crystal & symmetry & system & functional & remark & result \\
\hline
β-Si3N4 & P63/m & Al on Si's site next to Si on N's site, charge +1, spin 1/2, on the N site with 3 Si at a mean 1.73 Å, about C1 symmetry & r²SCAN on HSE06 geometries & this charge is never the stable one & net spin magnetization summed over all Al sites 0.09 electrons; net spin magnetization summed over all N sites 0.33 electrons; net spin magnetization summed over all Si sites 0.57 electrons \\
wurtzite AlN & P63mc & Mg on Al's site next to Zn on Al's site, charge +1, spin 3/2, about C1 symmetry & DD-PBE0 on HSE06 geometries & the ground state is unsure & net spin magnetization summed over all Al sites 0.00 electrons; net spin magnetization summed over all Mg sites 0.04 electrons; net spin magnetization summed over all N sites 2.86 electrons; net spin magnetization summed over all Zn sites 0.10 electrons \\
hexagonal La$_2$O$_3$ & P$\bar{3}$m1 & Y at the La position paired with Al at the La position, defect charge +1, electron spin 1/2, point symmetry ~C1 & DD-PBE0 on HSE06 geometries & a lower, rearranged state exists & net spin magnetization summed over all Al sites 0.00 electrons; net spin magnetization summed over all La sites -0.01 electrons; net spin magnetization summed over all O sites 1.02 electrons; net spin magnetization summed over all Y sites -0.01 electrons \\
C & Fd$\bar{3}$m & Al-vacancy complex, defect charge -2, spin quantum number 1/2, local symmetry approx. C2h & DD-PBE0 on HSE06 geometries & - & net spin magnetization summed over all Al sites 0.03 electrons; net spin magnetization summed over all C sites 0.97 electrons \\
alpha-Al$_2$O$_3$ & - & Re at the Al position, defect charge -1, electron spin 1/2, point symmetry ~C1 & HSE06 & - & net spin magnetization summed over all Al sites 0.02 electrons; net spin magnetization summed over all O sites 0.20 electrons; net spin magnetization summed over all Re sites 0.78 electrons \\
Si2N2O & Cmc21 & Al on Si's site next to B on Si's site, charge +1, spin 3/2, about C1 symmetry & r²SCAN on HSE06 geometries & - & net spin magnetization summed over all Al sites -0.01 electrons; net spin magnetization summed over all B sites -0.03 electrons; net spin magnetization summed over all N sites 2.76 electrons; net spin magnetization summed over all O sites 0.30 electrons; net spin magnetization summed over all Si sites -0.03 electrons \\
hexagonal BN & - & Al at the B position paired with Al at the B position, q=+1, S=1/2, approx. C2, expt. lattice & DD-PBE0 on HSE06 geometries & - & net spin magnetization summed over all Al sites 0.00 electrons; net spin magnetization summed over all B sites 0.01 electrons; net spin magnetization summed over all N sites 0.98 electrons \\
ordered Hf$_{0.5}$Zr$_{0.5}$O$_2$ & Pc & Ti at the Hf position paired with Al at the Hf position, spin-1/2 center of approximate C1 symmetry in the 0 charge state, polar o-phase, Hf and Zr ordered on alternate (001) planes & DD-PBE0 on HSE06 geometries & a lower, rearranged state exists & net spin magnetization summed over all Al sites -0.01 electrons; net spin magnetization summed over all Hf sites 0.00 electrons; net spin magnetization summed over all O sites 1.03 electrons; net spin magnetization summed over all Ti sites -0.01 electrons; net spin magnetization summed over all Zr sites -0.01 electrons \\
MgO & - & Mg vacancy paired with Al at the Mg position, 0 charge state, S = 1/2, symmetry close to Cs & PBEsol on HSE06 geometries & HSE06, which gave the structure, may spread the hole too far; its structure isn't quite that of the measured centre & net spin magnetization summed over all Al sites 0.00 electrons; net spin magnetization summed over all Mg sites -0.01 electrons; net spin magnetization summed over all O sites 1.01 electrons \\
monoclinic ZrO2 & P21/c & Al on Zr's site next to N on O's site, charge -1, spin 1/2, on the O site with 3 Zr at a mean 2.09 Å, about C1 symmetry & PBEsol on HSE06 geometries & this charge is never the stable one & net spin magnetization summed over all Al sites 0.00 electrons; net spin magnetization summed over all N sites 0.81 electrons; net spin magnetization summed over all O sites 0.19 electrons; net spin magnetization summed over all Zr sites 0.00 electrons \\
alpha-quartz SiO$_2$ & - & interstitial Li paired with Al at the Si position, defect charge -1, electron spin 1/2, point symmetry ~C1 & DD-PBE0 on HSE06 geometries & this charge is never the stable one & net spin magnetization summed over all Al sites 0.00 electrons; net spin magnetization summed over all Li sites 0.01 electrons; net spin magnetization summed over all O sites 0.46 electrons; net spin magnetization summed over all Si sites 0.53 electrons \\
polar orthorhombic HfO$_2$ & Pca2$_1$ & F at the O position paired with Al at the Hf position, +1 charge state, spin-1/2, at the O site with 3 Hf neighbors at an average distance of 2.10 Å, near-C1 symmetry & PBEsol on HSE06 geometries & a lower, rearranged state exists; the electron may be partly the host's own & net spin magnetization summed over all Al sites -0.01 electrons; net spin magnetization summed over all F sites 0.00 electrons; net spin magnetization summed over all Hf sites -0.01 electrons; net spin magnetization summed over all O sites 1.02 electrons \\